Calculated properties

formula  space group  functional  remark  E_form [eV atom⁻¹]
AgAlSnSe4  I-4  MACE-MPA-0 (machine-learned potential)  -  -0.5
SrZn2Ga3  P6/mmm  HSE  doubtful: it includes the strain energy of another functional's geometry  -0.2
ordered BeSe0.75S0.25  Amm2  HSE  -  -0.9
Cd2HgSeTe2  P3m1  PET-OMAD-S (machine-learned potential)  -  -0.3
BaGaAlTe4  P4/nbm  GGA-PBEsol  -  -0.8
In2GaN3  P3m1  r²SCAN  doubtful: two programs disagree under PBEsol  -0.2
YZrCu2  Fm-3m  rev-vdW-DF2  -  -0.1
KLiPdCl6  P312  GGA-PBEsol  -  -1.1